Rh3PtAl4 [P4/mmm, No. 123] was studied in optB88-vdW, where its electronic DOS in a window of about ±0.4 eV centered on the Fermi energy equals 0.313 states/eV per atom.

Within DFT-PBEsol, a neutral V_Pd center (5-fold site) in BaPd2GeAs [I4/mmm, No. 139] (30-atom supercell, referenced to the pure elements) is found to have an energy of formation of 1.66 eV.

Sc4TiIr5 [P4/mmm, No. 123] was studied in OFR2, where its electronic DOS in a window of about ±0.4 eV centered on the Fermi energy equals 0.446 states/eV per atom.

A P_N center (site 2 of 2) in phenacite-type Ge3N4 (substituted fraction x = 1/24) was studied in DD-r2SCANH, where its theoretical maximum gap around the Fermi energy equals 2.660 eV and its theoretical energy gap between occupied and unoccupied states equals 2.660 eV.

Within PBEsol+D3, a film with its surfaces parallel to the (100) planes of RbMgAgTe2 (thickness t ≈ 9 Å) is found to have an ionization potential (IP) of 4.25 eV.

Within DFT-PBEsol, Ga9Al16Pb2P18As9 [Cm, No. 8] (well-separated dopants) (remark: doubtful: the cell, or its vacuum, may be too small for this result) is found to have a pairwise interaction energy ΔE_int (positive = repulsive) of -0.209 eV.

a HgP2(11-20) slab [P63/mmc, No. 194] (d_slab = 9.9 Å) was studied in TM (remark: doubtful: it includes the strain energy of another functional's geometry), where its surface energy per unit area equals 0.80 J/m2.

A Hg_Ga center (site 5 of 6) in Ga6NP3As2 [Pm, No. 6] (substituted fraction x = 1/12) was studied in DFT (r2SCAN), where its lattice parameter a equals 6.635 angstrom, its unit-cell parameter b equals 3.821 angstrom, its unit-cell parameter c equals 9.384 angstrom, its doped-site bond distance d_avg, averaged over the 4 nearest neighbours equals 2.506 angstrom and its atomic volume change ΔΩ/Ω0 equals 2.333 %.

A two-dimensional (2D) nanosheet of Sn4PtS10 [C2/m, No. 12] (1L) was studied in N12, where its E_vac − E_CBM equals 4.71 eV.

SrAgZn2In [Imm2, No. 44] was studied in hybrid DFT (HSE06) (remark: doubtful: it includes the strain energy of another functional's geometry), where its ΔHf equals -0.23 eV per atom.

Within MACE-MPA-0 (machine-learned potential), Ti5Ga11 [P4mm, No. 99] is found to have a compression modulus of 106 GPa.

Within DFT (r2SCAN), a S_N center in La3AlN [R-3m, No. 166] (substituted fraction x = 1/7) is found to have an energy of substitution of -0.32 eV.

Within GFN1-xTB (tight binding), TaW3S2Se6 [P3m1, No. 156] is found to have an electronic DOS in a window of about ±0.4 eV centered on the Fermi energy of 0.342 states/eV per atom.

Within DFT (LDA), a K3InBr4(1 0 0) slab [I4/mmm, No. 139] (d_slab = 13.1 Å) (remark: doubtful: it includes the strain energy of another functional's geometry) is found to have a surface energy per unit area of 0.16 J/m2.

Within WC, SrPtCuGa2 [P4/nmm, No. 129] is found to have an electronic DOS in a window of about ±0.4 eV centered on the Fermi energy of 0.464 states/eV per atom.

Within HISS, OsCl4 [Cmmm, No. 65] is found to have a theoretical maximum gap around the Fermi energy of 2.832 eV, a theoretical energy gap between occupied and unoccupied states of 2.832 eV and a maximum site-projected spin moment of 1.352 μB.

Within hybrid DFT (HSE06), an Au4Cu4Ge(0 0 1) slab [I4/mmm, No. 139] (d_slab = 3.8 Å) is found to have a work function φ of 4.65 eV.

Within DFT-PBEsol, a neutral C vacancy in Ta2AlC [R3m] (28-atom cell) is found to have an electronic DOS in a window of about ±0.4 eV centered on the Fermi energy of 0.348 states/eV per atom.

A neutral Mg_Ba center (13-fold site) in Ba4MgIn [P4/mmm, No. 123] (24-atom supercell, referenced to the pure elements) was studied in hybrid DFT (HSE06) (remark: doubtful: it includes the strain energy of another functional's geometry), where its energy of formation equals 0.83 eV.

Within PET-OMat-S+D3(BJ) (machine-learned potential), a two-dimensional (2D) nanosheet of Sb2SSe2 [R3m, No. 160] (number of layers: 2) is found to have an energy of cleavage of 0.36 J/m2.

Within DFT-PBEsol, F substituting for O in PNO [Cc] (1 in 12) is found to have a total spin moment ms of the cell of 1 μB and a maximum site-projected spin moment of 0.155 μB.

Mn substituting for Mo (next to 9 Ge) in TaMo3Ge7Si [Pm] (1 in 6) was studied in DFT-PBEsol, where its electronic DOS in a window of about ±0.4 eV centered on the Fermi energy equals 0.251 states/eV per atom.

Within DFT (r2SCAN), Bi substituting for V in a sheet of HfVS2Se2 (1 in 6) is found to have an energy of substitution of 2.58 eV.

a LaIrPdGa2(1 0 0) slab [P4/nmm, No. 129] (d_slab = 6.4 Å) was studied in DFT (r2SCAN), where its average nearest-neighbor distance equals 2.589 angstrom, its geometric slab thickness excluding atomic radii equals 4.809 angstrom and its minimum distance between any two atoms equals 2.445 angstrom.

Within DFT (r2SCAN), Zr4SnC2Sb [Amm2, No. 38] is found to have an electronic DOS in a window of about ±0.4 eV centered on the Fermi energy of 0.420 states/eV per atom.

A neutral Ir_Ta center in Ta2IrB2 [P4/mbm, No. 127] (30-atom supercell) was studied in mTASK, where its electronic DOS in a window of about ±0.4 eV centered on the Fermi energy equals 0.373 states/eV per atom.

Within DFT (r2SCAN), a Mn_Ta center in TaNb2Al [P4/mmm, No. 123] (substituted fraction x = 1/8) is found to have an energy of substitution of 1.23 eV.

A Se_N center in Hf4ZnN2S [P-6m2, No. 187] (substituted fraction x = 1/8) was studied in r2SCAN+rVV10, where its energy of substitution equals 4.09 eV.

a Sc2NiAl4Si2(0 0 1) slab [I4/mmm, No. 139] (d_slab = 9.3 Å) was studied in DFT (r2SCAN), where its electronic DOS in a window of about ±0.2 eV centered on the Fermi energy equals 0.628 states/eV per atom.

Within DFT (r2SCAN), an AgBr3(11-20) slab [R-3m, No. 166] (d_slab = 12.5 Å) is found to have a theoretical minimum direct energy gap of 0.670 eV.

A neutral Mg-on-Al antisite in Mg4La5Al [P4/mmm] (40-atom cell) was studied in DFT (LDA), where its electronic DOS in a window of about ±0.4 eV centered on the Fermi energy equals 1.018 states/eV per atom.

Within DFT-PBEsol, an AuCu5(1 0 0) slab [Cmmm, No. 65] (d_slab = 11.0 Å) is found to have a surface energy per unit area of 1.68 J/m2.